indium gallium oxide (amorphous, 1 In per 5 Ga), O atom (neighbours Ga at 1.89 Å (which has 4 O), Ga at 1.89 Å (4 O), Ga at 1.91 Å (5 O)), sample 1, generated by quenching, no defect introduced, smeared by 1 eV, energy axis anchored to the peak position measured for ZnO by r²SCAN with half a core hole (remark: not checked against measurements; a learned potential made the glass) => peak cross-section of the O K-edge absorption (1st of 4 peaks) 1.02 Mb, peak cross-section of the O K-edge absorption (2nd of 4 peaks) 1.21 Mb, peak cross-section of the O K-edge absorption (3rd of 4 peaks) 1.09 Mb, peak cross-section of the O K-edge absorption (4th of 4 peaks) 0.50 Mb
(101) surface of α-cristobalite SiO2 with a single-silanol density of 4.9 nm⁻², etch step (*O)3Si(NH2) + HCl(g) → (*O)3SiCl + NH3(g) (HCl replacing NH2), 1.63 nm² slab model by HSE06-D3(BJ)//r²SCAN+rVV10 with a ωB97M-V cluster correction (remark: r2SCAN+rVV10 missed its lab check on barriers; a higher saddle may lie on the way; the saddle covers only a later part of the step) => activation barrier (from the adsorbed state) 0.66 eV
gaseous SnH3(NiPr2), name: (diisopropylamido)trihydridotin by binary-encounter-Bethe (BEB) theory on G0W0 levels//ωB97X-D3(BJ) (remark: not checked against measurements) => total electron-impact ionization cross section at 50 eV 24.5 Å², total electron-impact ionization cross section at 70 eV 25.6 Å², total electron-impact ionization cross section at 100 eV 24.5 Å², total electron-impact ionization cross section at 200 eV 19.0 Å², total electron-impact ionization cross section at 500 eV 10.9 Å², total electron-impact ionization cross section at 1000 eV 6.57 Å²
the reaction Al(Me-amd)I2* → AlI2* + Me-amd* on Al/Cu-terminated θ-CuAl2(101), Me-amd: N,N'-dimethylacetamidinate by r²SCAN+rVV10//rev-vdW-DF2 (remark: the same calculation in rev-vdW-DF2 missed its lab check; the top lies below the separated reactants or products) => activation barrier from the adsorbed reactant 0.29 eV, energy of the transition state relative to the gas-phase reactant -1.65 eV
beta-Si3N4, complex formed by substitutional C on the Si site and substitutional Ti on the Si site, spin-polarized, total moment 0 μB at charge state 0 and 1 μB at charge state -1, not the lowest-energy structure but a metastable one at charge state -1 by DFT-HSE06 (remark: such barriers missed their lab check, and real ones can be far lower) => classical capture barrier from the configuration-coordinate curves (electron capture at charge 0) 0.85 eV, Marcus capture barrier (electron capture at charge 0) 0.73 eV, Marcus capture barrier (hole capture at charge -1) 2.46 eV
amorphous In-Ga-Zn oxide (In:Ga:Zn = 2:3:1), Ga atom (bonded to 4 O; 2.78 Å from the defect) at an O vacancy holding one H (charge -1; as H on metal; the missing O was bonded to 3 In and 1 Ga; nearest metals Ga at 2.0 Å, In at 2.3 Å, In at 2.3 Å, In at 2.4 Å and Ga at 2.8 Å) by DFT-r2SCAN (remark: not checked against measurements; a learned potential made the glass; it may ionize in a larger cell; metals trap two of the electrons, and in HSE06 such forms are almost never as stable as charge +1; includes a lasting rearrangement of the glass; without the cell's charged background, about 0.2 eV higher per unit of positive charge; with the core hole its sign may differ) => initial-state Ga 1s binding-energy shift (relative to its element's mean in the defect-free film) -0.26 eV, initial-state Ga 1s binding-energy shift (relative to the same atom without the defect) -0.01 eV
pristine GaN (10-10) facet, I atom (bonded to Si, and to Ga of the surface; one of 2 alike) of intact adsorbed SiH2I2, coverage 1.01 × 10¹⁴ cm⁻² by PBEsol ΔSCF on r²SCAN+rVV10 geometries (remark: not checked against measurements; at best metastable, as a reacted form is lower) => core-level I 3d5/2 binding-energy shift (relative to I bonded to Si in gaseous SiH2I2) -0.31 eV
HfZrO4 [Pc, No. 7], complex formed by substitutional F on the O site and substitutional Ti on the Hf site, polar orthorhombic phase, Hf and Zr in alternate (001) planes, charge 0, spin 1/2, on the O site with 2 Hf and 1 Zr at a mean 2.11 Å, about C1 symmetry, nucleus: Ti with 6 O at 2.02 to 2.43 Å and 1 F at 2.15 Å, part of the defect and with the most spin by PBEsol on HSE06 geometries (remark: transition-metal guests' couplings missed their lab check; the orbital term is left out, and may be large) => axial ⁴⁷Ti hyperfine coupling b (A∥ = a + 2b) 15.3 MHz
Fe monomer on Pt(100) by RPBE (remark: the same calculation in r2SCAN+rVV10 missed its lab check on barriers) => hopping diffusion barrier in the easiest direction 1.103 eV, barrier for exchange with a surface atom 0.492 eV
Sc-terminated ScSi(010) surface covered by a layer of N atoms, axes c < a < b, 10.3 N atoms/nm² by BEEF-vdW on rescaled rev-vdW-DF2 geometries (remark: the same calculation in rev-vdW-DF2 missed its lab check on pure metals) => mean adsorption energy per N atom (N taken from gaseous NH3 minus 3/2 H2, negative if exothermic) -0.32 eV
Al8SbAs7 [F-43m, No. 216], interstitial Mo atom, atomically ordered alloy, each species in equilibrium with its pure elemental phase by r²SCAN with HSE06 band edges (remark: a lower state may be missing; not checked against measurements) => formation energy with Fermi level in mid gap 2.70 eV, most stable charge with Fermi level in mid gap 1 e
In3AlAs4 [P-43m, No. 215], substitutional Ir on the In site, ordered alloy by DD-RSH-CAM => distance from the Ir atom to its nearest neighbour, As (charge +2) 2.37 Å, displacement of the Ir atom from the lattice site (charge +2) 0.02 Å, distance from the Ir atom to its nearest neighbour, As (charge +1) 2.39 Å, displacement of the Ir atom from the lattice site (charge +1) 0.04 Å, distance from the Ir atom to its nearest neighbour, As (charge -1) 2.40 Å, displacement of the Ir atom from the lattice site (charge -1) 0.25 Å
Cu [Fm-3m, No. 225], ordered alloy with tellurium at a site fraction x = 1/16 on the copper sublattice, neutral Im-3m Cu15Te cell, [110] uniaxial tensile loading, all other stresses relaxed to zero by DFT-PBEsol => true tensile stress (at 1% tensile strain) 1.12 GPa, true tensile stress (at 2.5% tensile strain) 2.43 GPa, true tensile stress (at 5% tensile strain) 3.62 GPa, true tensile stress (at 6.2% tensile strain) 3.84 GPa, true tensile stress (at 7.5% tensile strain) 3.91 GPa, true tensile stress (at 8.8% tensile strain) 3.81 GPa
(10-10)-oriented AlN whose outermost Al atoms each carry one NH2 and whose outermost N atoms each carry one H, In atom (bonded to 3 C, and to N of the surface) of intact adsorbed InMe3, coverage 1.08 × 10¹⁴ cm⁻² by PBEsol ΔSCF on r²SCAN+rVV10 geometries (remark: its lab check passed, but had no case like this; its calibration, in a metal, may not carry over) => core-level In 3d5/2 binding energy (from the vacuum level of the adsorbate-free surface, calibrated to one measured line) 447.82 eV
ligand-exchange pathway from MoOF4 + BCl3 to MoOClF3 + BCl2F in the gas phase by ωB97M-V//ωB97X-D3(BJ) (remark: not checked against measurements) => transition-state enthalpy at 298 K (relative to the separated reactants, singlet path, step 1 of 2) 0.2 kJ/mol
ZB InP, In-on-P antisite, charge +1, spin 3/2, about Td symmetry, nucleus: In with 4 In at 2.84 to 2.85 Å, part of the defect and with the most spin by r²SCAN on HSE06 geometries (remark: the isotropic part lacks core polarization; in a test radical the isotropic part was over 25% off the all-electron value) => isotropic ¹¹⁵In hyperfine coupling a -271 MHz, axial ¹¹⁵In hyperfine coupling b (A∥ = a + 2b) 0.00 MHz
hydroxylated (-111) face of monoclinic-phase HfO2 bearing 2.3 terminal and 2.3 bridging OH groups per square nanometer, surface Hf atom (bonded to 6 O, and to O of the adsorbate; 1.6 Å below the adsorbate-free surface's top heavy atom) beside the adsorbed product of the step O-GaEt2* + H2O → O-GaEt(OH)* + C2H6 (earlier: GaEt3 binds at O-H and loses Et as C2H6), coverage 0.76 × 10¹⁴ cm⁻² by r²SCAN ΔSCF on r²SCAN+rVV10 geometries (remark: its lab check passed, but had no case like this; its calibration, in a metal, may not carry over; the product may have lower forms; less sure for a transition metal in a compound) => core-level Hf 4f7/2 binding energy (from the vacuum level of the adsorbate-free surface, calibrated to one measured line) 21.48 eV
4H-SiC, substitutional Re on the C site, 4H phase, Re displaced from the quasi-cubic C site on relaxation, +3 charge state, without phonon-electron scattering, isotropic average by r²SCAN + T-matrix and Boltzmann transport (remark: this method missed its lab check on dopants that give free carriers; the defect's scattering is probably a little low) => lattice thermal conductivity at 300 K (1e17 defects/cm³) 422 W/(m K), lattice thermal conductivity at 300 K (1e18 defects/cm³) 378 W/(m K), lattice thermal conductivity at 300 K (1e19 defects/cm³) 251 W/(m K), lattice thermal conductivity at 300 K (1e20 defects/cm³) 98.0 W/(m K)
antipolar orthorhombic (Pbca) HfO2 with N on 1.56% of the anion sites and H on 1.56% of the anion sites, supercell of Hf32O62NH, σij = 0 for all components by r²SCAN+rVV10 => mean Bader charge of Hf 2.72 e, mean Bader charge of O -1.37 e, mean Bader charge of N -1.75 e, mean Bader charge of H -0.65 e
gas-phase ligand exchange AlH(CH3)2 + Si(CH3)3(N(CH3)2) → Al(N(CH3)2)(CH3)2 + SiH(CH3)3 by PW6B95-D3(BJ)//ωB97X-D3(BJ) (remark: not checked against measurements) => activation enthalpy at 298 K (from separated reactants, singlet path) -20.6 kJ/mol
the aqueous cleavage of the In-N bond of InF2(H2O)-NHIn(OH)2(H2O) (a cluster model of InN) by HF2⁻, 3 further explicit waters, etchant at 1 mol/L, a path on which the metal first binds the new group by ωB97M-V/SMD//B3LYP-D4 (remark: this method missed its lab check; the change with temperature is unreliable; the metal has fewer neighbors than in many solids, so may react far more easily than its film; the metal may hold too few waters; ωB97M-V's barriers on metals are below measured ones; forms with a further bridge, which can be much lower, were left out) => Gibbs energy barrier at 80 °C (largest rise from the reactants or any minimum reached first, even off the path) 75.8 kJ/mol, log10 of the Eyring rate per bond in s⁻¹ (80 °C, 1 mol/L of etchant) 1.7
clean (001)-oriented C54 TiSi2 surface, C atom (bonded to 3 H and Zn, and to Ti of the surface; one of 2 alike) of intact adsorbed ZnMe2, coverage 0.64 × 10¹⁴ cm⁻² by r²SCAN ΔSCF on r²SCAN+rVV10 geometries (remark: not checked against measurements; the thin slab distorts; the surface is metastable, as it has a lower form) => core-level C 1s binding-energy shift (relative to C bonded to 3 H and Zn in gaseous ZnMe2, after adding the adsorbate-free surface's work function) -1.86 eV, initial-state part of the C 1s shift (relative to C bonded to 3 H and Zn in gaseous ZnMe2, after adding the adsorbate-free surface's work function) 0.72 eV, final-state (screening) part of the C 1s shift (relative to C bonded to 3 H and Zn in gaseous ZnMe2, after adding the adsorbate-free surface's work function) -2.58 eV
zinc-blende BN, interstitial Zn atom, neutral charge state by DFT-PBEsol (remark: from a small supercell, whose images affect the defect strongly) => distance from Zn to N (the 4th nearest N) 1.84 Å, stretching force constant between Zn and N (the 4th nearest N) 16.2 eV/Å²
gaseous O2, name: oxygen by binary-encounter-Bethe (BEB) theory on G0W0 levels//ωB97X-D3(BJ) (remark: not checked against measurements) => electron energy at the peak of the ionization cross section 108 eV
cubic Sc2O3 [Ia-3, No. 206], complex formed by substitutional Zr on the Sc site and substitutional Zr on the Sc site, most stable configuration of each charge state by DD-r²SCAN (remark: the supercell may bias an open shell's anisotropy; not checked against measurements) => lowest principal value of the elastic dipole (positive if it expands the crystal) (charge -1, Fermi level at the valence band top) 7.3 eV, middle principal value of the elastic dipole (positive if it expands the crystal) (charge -1, Fermi level at the valence band top) 10.3 eV, highest principal value of the elastic dipole (positive if it expands the crystal) (charge -1, Fermi level at the valence band top) 12.7 eV
Si(111), with one H on each top Si atom, etch step (*Si)SiI3 + HI(g) → *SiH + SiI4(g) (HI breaking the last Si-Si back bond), 1.15 nm² cell by r²SCAN+rVV10 => change in the cell's outward dipole (after the step, with any gaseous product gone, from the surface before the step) 0.14 e Å
dangling bond on twofold Al-coordinated O with H added near the interface between amorphous Al2O3 and a MoS2 monolayer, at a depth of 1.3 Å in amorphous Al2O3 from interface 1 by r²SCAN+rVV10 (remark: one site in one model; a lower structure may be missing; not checked against measurements) => binding energy (positive if bound) relative to a free H atom (charge 0 before and after) 4.94 eV
free-standing rutile (P42/mnm) GeO2(100) slab with 6 cation layers, 2×2 slab, coverage of 3 H2O per 51 Å² on each face by one-shot HSE06 on r²SCAN+rVV10 orbitals and geometries (remark: not checked against measurements; sensitive to the arrangement of H; the k-mesh can miss a band edge) => ionisation energy (mean of both faces) 7.80 eV, electron affinity (mean of both faces) 3.74 eV, calculated band gap (counting any surface states) 4.1 eV
Si0.5Ge0.5(100)-(2×1), with one H on each dimer atom, band of the C-C stretch of CH3 bonded to C (mixed with the rock of CH3 bonded to C; the higher in wavenumber of 2 such; 3 modes per cell) at the reacting site after the step Si-H* + Hf(NEtMe)4 → Si-Hf(NEtMe)3* + HNEtMe, 1.2 nm² cell by rev-vdW-DF2 (remark: not checked against measurements; one random arrangement of the alloy; the product may have lower forms) => infrared intensity (per cell, field normal to the surface) 3.2 km/mol
dissociation of adsorbed HI into adsorbed H and I on Rh(111) with 3.0 preadsorbed PF3 per nm², lateral cell area: 1.01 nm² by rev-vdW-DF2 (remark: this method missed its lab check on clean surfaces' barriers; the saddle is mainly another motion than the bond's breaking) => activation barrier from the adsorbed reactant 0.06 eV, reverse activation barrier from the separately adsorbed products 1.92 eV
hexagonal La2O3 [P-3m1, No. 164], substitutional Ni on the La site, charge -2, spin 1/2, about C1 symmetry, nucleus: La with 7 O at 2.33 to 2.98 Å, 3.51 Å from the atom with the most spin, mean of 2 alike by PBEsol on HSE06 geometries (remark: hardly checked against measurements for such a metal; the isotropic part lacks core polarization) => isotropic ¹³⁹La hyperfine coupling a -4.88 MHz, axial ¹³⁹La hyperfine coupling b (A∥ = a + 2b) 0.77 MHz
zinc-blende GaP, substitutional Sb on the Ga site, charge +2, atom: P with 3 Ga at 2.41 Å and 1 Sb at 2.49 Å, 2.5 Å from the defect by HSE06 ΔSCF on r²SCAN geometries (remark: such values missed their lab check, which had only other elements; one k-point can split like atoms by about 0.3 eV) => core-level P 2p binding-energy shift (relative to the perfect crystal) 1.28 eV